First-principles data

With r2SCAN+U, we obtain for triclinic Ca4CrIrO12V2 in P-1 (remark: without LO-TO splitting) a highest phonon wavenumber at q = 0 (without LO–TO splitting) of 760 cm⁻¹.
With r²SCAN, we obtain for rhombohedral MoO6Te in R-3 (remark: without LO-TO splitting) a highest phonon wavenumber at q = 0 (without LO–TO splitting) of 935 cm⁻¹.